DFT results

crystal  symmetry  system  functional  remark  surface energy [J/m²]
L21 TiMn2Al  -  (110) slab, 10.4 Å thick  r2SCAN meta-GGA  doubtful  1.83
Cu5Zn2Al  I4/mmm  (100) surface, 3.7 Å film  PET-MAD-S 1.6 (machine-learned potential)  -  1.58
MgHg2Zn2Te5  R3m  (11-20) surface, 8.9 Å film  PET-OMAD-S (machine-learned potential)  -  0.22
RbLiRuF6  P312  (11-20) surface, 5.3 Å film  r2SCAN meta-GGA  doubtful: the run may have ended in a false, metastable or unconverged electronic or spin state  0.73
Rb2PdSe2  Immm, No. 71  (100) slab, 5.7 Å thick  r2SCAN meta-GGA  -  0.68
CuAlSeTe  Cc, No. 9  (010) slab, 12.2 Å thick  WC  doubtful: it includes the strain energy of another functional's geometry  0.45
ScAuIn  P-62m, No. 189  (10-10) slab, 17.6 Å thick  DFT (PBEsol)  -  1.49
delafossite ScAgO2  R-3m  (11-20) surface, 6.4 Å film  DFT-LDA  doubtful: it includes the strain energy of another functional's geometry  1.17
Au6Ag5Ge  C2/m, No. 12  (010) slab, 4.3 Å thick  r2SCAN meta-GGA  -  1.07
PtPd4  I4/m, No. 87  (110) slab, 13.0 Å thick  HSE12s  doubtful: it includes the strain energy of another functional's geometry  1.52
PdSn4  P4/nbm, No. 125  (100) slab, 12.9 Å thick  DFT (PBEsol)  -  0.84
GeTe2  C2/c, No. 15  (001) slab, 14.4 Å thick  AM05  doubtful: it includes the strain energy of another functional's geometry  0.32
BaAg3Sb2  C2/m  (110) surface, 13.2 Å film  r2SCAN meta-GGA  -  0.59
BaZn3Ga  I4mm, No. 107  (100) slab, 6.7 Å thick  HSE12s  doubtful: it includes the strain energy of another functional's geometry  0.73
CaHgO2  R-3m  (11-20) surface, 7.1 Å film  DFT (PBEsol)  -  0.59
Zr3Nb2N5  C2/m, No. 12  (100) slab, 18.4 Å thick  r2SCAN meta-GGA  -  2.51
Ca2SF2  P-3m1  (10-11) surface, 9.0 Å film  PET-MAD-S 1.6 (machine-learned potential)  -  1.33
Zr5Zn  P4/mmm, No. 123  (110) slab, 8.9 Å thick  PET-MAD-S 1.6 (machine-learned potential)  -  1.67
IrGeP  Pmn2_1, No. 31  (100) slab, 10.1 Å thick  GAM  -  1.25
CsRb2MgBr5  Immm, No. 71  (100) slab, 10.5 Å thick  DFT-LDA  doubtful: it includes the strain energy of another functional's geometry  0.21
PtAl3  Pnma, No. 62  (100) slab, 3.4 Å thick  DFT-LDA  doubtful: it includes the strain energy of another functional's geometry  1.31
Sc2HfPd3Ge3  Amm2  (010) surface, 17.4 Å film  DFT (PBEsol)  -  1.88
Ti2CSb  R-3m, No. 166  (11-20) slab, 4.8 Å thick  r2SCAN meta-GGA  -  1.82
SrPO3F  P2_1/c, No. 14  (001) slab, 3.4 Å thick  HSE06 hybrid DFT  -  0.27
Ta5WMo4  P4/mmm  (110) surface, 6.8 Å film  EAM (force field)  -  2.17
KTiS2  R3m, No. 160  (11-20) slab, 7.1 Å thick  TM  doubtful: it includes the strain energy of another functional's geometry  0.41
Sc2HfIn3  P4/mmm, No. 123  (101) slab, 12.2 Å thick  rev-vdW-DF2  doubtful: it includes the strain energy of another functional's geometry  1.43
BaPtGa3  I4mm, No. 107  (100) slab, 8.9 Å thick  r²SCAN+D3(BJ)+SOC  doubtful: it includes the strain energy of another functional's geometry  1.05
KRhTe2  P-3m1, No. 164  (10-10) slab, 14.1 Å thick  r2SCAN meta-GGA  -  0.41
Nb8Rh  I4/mmm  (110) surface, 6.8 Å film  HSE06 hybrid DFT  doubtful: it includes the strain energy of another functional's geometry  2.71
BeCdSe2  I-42d, No. 122  (110) slab, 6.0 Å thick  DFT (PBEsol)  -  0.47
NbPt3Al2  P4/mmm, No. 123  (101) slab, 8.2 Å thick  r2SCAN meta-GGA  -  1.88